First-principles data

| formula | symmetry | system | theory | remark | result |
|---|---|---|---|---|---|
| R-niobium pentoxide | - | (110) slab, 3.7 Å film | MACE-MPA-0 (machine-learned potential) | - | E_surf 0.58 J/m2 |
| Ta2W2Ge3Si5 | Pm, No. 6 | Al_Si (site 4 of 5), 20% Al | r2SCAN | - | density of states N(E) averaged over approximately EF ± 0.4 eV 0.275 states/eV per atom |
| tantalum pentoxide (Ta2O5) | - | (010)-oriented film, about 13 Å thick, with S for the outermost O | PBEsol | - | mean nearest-neighbour distance 2.026 Å; thickness between the outermost atoms 12.96 Å; distance from a substituted site to the nearest host atom in the film 2.232 Å |
| Si3C | P3m1, No. 156 | (11-20) slab, 10.1 Å film | r2SCAN | - | density of states N(E) averaged over approximately EF ± 0.2 eV 0.106 states/eV per atom |
| GeSi4C | P3m1, No. 156 | F_i^0, 24-atom cell | LDA | - | density of states N(E) averaged over approximately EF ± 0.4 eV 0.175 states/eV per atom |
| La2RuFeSi2 | P-4m2 | neutral La vacancy, 24-atom cell, from the pure elements | PBE | - | E_f 2.94 eV |
| zinc (Zn) | - | (10-10)-oriented film, about 11 Å thick, with In for the outermost Zn | PBEsol | - | mean nearest-neighbour distance 2.586 Å; thickness between the outermost atoms 10.22 Å; distance from a substituted site to the nearest host atom in the film 3.054 Å |
| Th3B2C3 | P2/m, No. 10 | S_B, 1 in 8 | PBEsol | - | energy of substitution -1.18 eV |
| PtPdGeSi | P2_1/m, No. 11 | (010) slab, 7.2 Å film | RPBE | doubtful: it includes the strain energy of another functional's geometry | E_surf 1.15 J/m2 |
| InGaSb2 | P3m1, No. 156 | (11-20) slab, 6.7 Å film | PET-MAD-S 1.6 (machine-learned potential) | - | E_surf 0.45 J/m2 |
| AuIn2Ag2 | Fmm2, No. 42 | - | r2SCAN | - | density of states N(E) averaged over approximately EF ± 0.4 eV 0.270 states/eV per atom |
| SnGePCl | Pmn2_1, No. 31 | two-dimensional structure, 2 layers | rev-vdW-DF2 | - | electron affinity χ 4.74 eV |